Calculated properties

## the gas-phase protolysis GeCl4 + CH3CH2OH → GeCl3OCH2CH3 + HCl
ωB97M-V//ωB97X-D3(BJ) results
Eckart tunnelling factor κ at 100 °C for the highest TS: 1.1
Eckart tunnelling factor κ at 200 °C for the highest TS: 1.1
Eckart tunnelling factor κ at 300 °C for the highest TS: 1
Eckart tunnelling factor κ at 400 °C for the highest TS: 1

## tantalum disilicide (#180), Cl_{i} migration, fastest diffusion direction, in the (001) plane, p(HCl) = p(H2) = 1 bar, assuming a dilute solution and no compound formation
r2SCAN+rVV10 + harmonic transition-state theory on rescaled r2SCAN geometries and vibrations results
remark: not checked against measurements; one saddle of the network is mostly a move of host atoms, with an assumed prefactor
log₁₀ of the permeability Φ (atoms m⁻¹ s⁻¹) at 100 °C: -95.5
log₁₀ of the permeability Φ (atoms m⁻¹ s⁻¹) at 400 °C: -45.4
log₁₀ of the permeability Φ (atoms m⁻¹ s⁻¹) at 800 °C: -22.0

## wurtzite GaN (P63mc), Ca on Ga's site next to Fe on Ga's site, charge 0, spin 2, about Cs symmetry, nucleus: Ga with 4 N at 1.93 to 1.98 Å, 3.13 Å from the atom with the most spin, mean of 2 alike
r2SCAN on HSE06 geometries results
⁶⁹Ga nuclear quadrupole coupling eQV_zz/h: 13.0 MHz
N↑ − N↓ in the atom's Voronoi cell: 0.006 electrons

## gaseous BCl2(NH2), name: aminodichloroborane
binary-encounter-Bethe (BEB) theory on Hartree-Fock orbitals with an ωB97M-V threshold results
remark: this method missed its lab check
maximum total electron-impact ionization cross section: 10.1 Å²

## rutile GeO2:H (P42/mnm) with H_O on 1.04% of O sites, 7.5×10²⁰ cm⁻³, regularly spaced neutral dopants, constrained to the pristine r2SCAN cell, no SO coupling
LAK on r2SCAN geometries results
remark: not checked against measurements
E_F relative to the CB edge (undoped host, equal number of excess electrons, jellium countercharge): 0.874 eV

## CHCCH adsorbed on the Rh(100) surface
RPBE//rev-vdW-DF2 results
remark: the same calculation in rev-vdW-DF2 missed its lab check
formation energy relative to CH4(g) and H2(g): 3.93 eV

## 4H-silicon carbide, Ga–vacancy complex (Ga_{Si}–V_{C}), 4H polytype, charge 0, spin 1/2, on the hexagonal site of Si and the quasi-cubic site of C, about Cs symmetry, nucleus: Si with 3 C at 1.87 to 1.89 Å, with the most spin
DD-PBE0 on HSE06 geometries results
remark: the isotropic part lacks core polarization
²⁹Si Fermi contact term: -378 MHz
anisotropic ²⁹Si hyperfine constant b (A∥ = a + 2b): -45.9 MHz

## non-crystalline In–Ga–Zn oxide with [In]:[Ga]:[Zn] = 3:1:1, In atom (bonded to 6 O; 2.23 Å from the defect) at an O vacancy (charge +2; the missing O was bonded to 4 In; nearest metals In at 2.2 Å, In at 2.6 Å, In at 2.7 Å, In at 3.1 Å and In at 3.6 Å)
HSE06 on r2SCAN geometries results
remark: such values missed their lab check, which had only other elements; a learned potential made the glass
quadrupole coupling constant C_Q of ¹¹⁵In: 192 MHz

## HfF4(100), reaction Hf(dmae)2* + 2 F* → Hf vacancy + HfF2(dmae)2(g) (dmae = 2-dimethylaminoethoxide) at a top Hf atom (originally bonded to 6 F), 1.52 nm² cell
HSE06-D3(BJ)//r2SCAN+rVV10 results
remark: not checked against measurements; a state may be metastable
energy cost of releasing the etch product from the surface into the gas phase: 3.93 eV

## bare tetragonal SrTiO3(001), SrO-ended, ordered monolayer of the phosphonic acid C6H7O3P (R-PO(OH)2 → RPO3H* + H*, R = phenyl, H* on a surface anion)
rev-vdW-DF2 results
remark: not checked against measurements; a small difference, which magnifies errors; at one density or more, protons moved, so the layer isn't quite the equation's product
differential reaction energy per molecule from 3.30 to 4.95 molecules/nm² (negative = favorable): -2.5 eV

## the reaction NH3* → NH2* + H* on Ir(211) precovered with 1.6 (EtCp) per nm², 1.82 nm² cell
rev-vdW-DF2 results
remark: this method missed its lab check on clean surfaces' barriers
activation energy from the adsorbed reactant: 0.89 eV
reverse activation barrier from the separately adsorbed products: 1.64 eV

## Ta3N5 (Cmcm), Re on Ta's site, on the 8f site with 6 N neighbours at a mean 2.09 Å
DD-RSH-CAM results
zero-phonon line energy E_ZPL for capture of a hole by the defect with charge +1: 1.34 eV
relaxation energy for hole capture in charge state +1: 0.61 eV
⟨ħω⟩ (h⁺ capture, initial q = +1): 64 meV
lower-bound Huang-Rhys factor for capture of a hole by the defect with charge +1: 9.4
ΔE_b (classical, nonradiative hole capture, q = +1): 0.22 eV
peak photon energy emitted if hole capture by the +1 charge state is radiative: 0.73 eV

## gallium arsenide, substitutional Ir impurity at the Ga site (Ir_{Ga}), total spin moment of 1 μB in the +1 charge state and 2 μB in the 0 charge state
HISS results
remark: the spin is unsure
ΔQ in the one-dimensional configuration coordinate diagram (+1/0): 2.51 amu^½ Å
max. atomic displacement, +1/0: 0.11 angstrom

## NO adsorbed on Ru(0001) with a precoverage of 2.0 CH2CHCHCH2 nm⁻², surface cell area 1.02 nm²
rev-vdW-DF2 results
shortest N–Ru bond length between adsorbate and surface: 2.00 angstrom
d(N–O) in the adsorbate: 1.25 angstrom

## Co_i in amorphous LaAlO3, cell average, taking the minimum-energy configuration from each cell
r2SCAN+rVV10 on r2SCAN geometries results
remark: not checked against measurements; a learned potential made the glass
E(3+/2+) - E_VBM: 1.06 eV
E(2+/+) - E_VBM: 2.44 eV
E(+/0) - E_VBM: 3.11 eV
E(0/-) - E_VBM: 3.74 eV

## adsorbate-free hexagonal La2O3(0001), surface O atom (bonded to 4 La; 0.7 Å below the adsorbate-free surface's top heavy atom) beside intact adsorbed hexafluoroacetylacetone (enol), 0.83 nm⁻² coverage
r2SCAN on r2SCAN+rVV10 geometries results
Bader effective charge of oxygen in the ground state: -1.35 e

## diamond cubic Si (Fd-3m), C on Si's site next to Te on Si's site, charge +1, spin 1/2, about C3v symmetry, nucleus: Te with 3 Si at 2.58 Å, part of the defect, 2.97 Å from the atom with the most spin
PBEsol on HSE06 geometries results
remark: sensitive to the k-mesh; rough, as it's sensitive to the k-mesh; the isotropic part lacks core polarization; in a test radical the isotropic part was over 25% off the all-electron value
isotropic ¹²⁵Te hyperfine coupling a: -867 MHz
anisotropic ¹²⁵Te hyperfine constant b (A∥ = a + 2b): -10.8 MHz

## [WO2(C2H3O2)(OH)(H2O)2](aq), distorted octahedral, singlet, ligand bound by 1 carboxyl O; ligand, in any protonation state: acetate
B3LYP-D4/C-PCM with no outer waters results
tungsten–carboxyl oxygen bond length: 2.023 angstrom
bond distance between tungsten and the oxo oxygen: 1.733 angstrom
r(W-OH): 1.916 angstrom
shortest W–OH2 bond length: 2.292 angstrom
W–H2O bond length (max): 2.343 angstrom

## the reaction SiI* → I* + Si* on Co/Si-terminated CoSi2(110)
rev-vdW-DF2 results
remark: not checked against measurements
reaction energy at infinite separation of the adsorbed species: 0.08 eV

## amorphous Ga-Zn-O with Ga:Zn = 1:1, O atom (bonded to 1 Ga and 2 Zn; 3.56 Å from the defect) at interstitial H (charge -1; as a hydroxyl; nearest metals Ga at 2.5 Å, Ga at 2.6 Å, Zn at 2.6 Å, Zn at 2.9 Å and Zn at 3.4 Å)
DFT-r2SCAN results
remark: not checked against measurements; a learned potential made the glass; metals trap two of the electrons; includes a lasting rearrangement of the glass; without the cell's charged background, about 0.2 eV higher per unit of positive charge; with the core hole its sign may differ
initial-state contribution to the O 1s binding energy shift from the average over O atoms in the defect-free film: -0.08 eV
initial-state O 1s core-level binding energy shift relative to the same atom in the defect-free structure: -0.01 eV

## amorphous InGaZnO4 with no surface termination, one impact of a neutral 25 eV H atom, θ_i = 0°, aimed at a spot 0.1 Å from the highest-lying In atom, trajectory line 1.69 Å from O lying at the top and 0.10 Å from In lying 1.2 Å below the top, T = 0 K, depth counted down from the host's highest atom, negative above it
r2SCAN molecular dynamics results
remark: the pseudopotentials make the closest collision's repulsion too high; one trajectory, not a mean; a learned potential made the glass
projectile kinetic energy E_k at time 5.4 fs: 20.63 eV
projectile kinetic energy E_k at time 6.4 fs: 24.13 eV
projectile kinetic energy E_k at time 7.3 fs: 24.24 eV
projectile kinetic energy E_k at time 8.2 fs: 24.19 eV

## wurtzite GaN co-doped with Mg (16.7% of cation sites) and Ti (16.7% of cation sites), (0001) layer biaxially strained by +2%, one quasi-random Ga32Mg8Ti8N48 structure, one polar domain
DFT (LDA) results
remark: not checked against measurements
stress-form piezoelectric constant (e33): 1.73 C/m²
stress-form piezoelectric constant (e31): -0.32 C/m²
stress-form piezoelectric constant (e15): -0.16 C/m²
e31,f: -1.09 C/m²

## amorphous In-Ga-O with In:Ga = 1:1, O atom (bonded to 3 In; 3.56 Å from the defect) at interstitial H (charge -1; as a hydroxyl; nearest metals Ga at 2.3 Å, In at 2.6 Å, In at 2.7 Å, Ga at 2.7 Å and Ga at 2.7 Å)
LAK on r2SCAN geometries results
remark: such values missed their lab check; a learned potential made the glass; metals trap two of the electrons, and in HSE06 such forms are almost never as stable as charge +1; includes a lasting rearrangement of the glass; the sign means little, as η is near 1
¹⁷O NMR quadrupolar coupling parameter C_Q: -3.25 MHz

## non-crystalline In–Ga–Zn oxide with [In]:[Ga]:[Zn] = 1:4:1, O atom (bonded to 1 In and 2 Ga; 2.92 Å from the defect) at an O vacancy holding two H (charge 0; as two H on metals; the missing O was bonded to 1 In, 1 Ga and 1 Zn; nearest metals Ga at 1.7 Å, Zn at 2.1 Å, In at 2.3 Å, Ga at 3.3 Å and Ga at 3.7 Å)
DFT-r2SCAN results
remark: such values missed their lab check; a learned potential made the glass
¹⁷O NMR quadrupolar coupling parameter C_Q: 6.03 MHz
quadrupolar asymmetry parameter η_Q: 0.15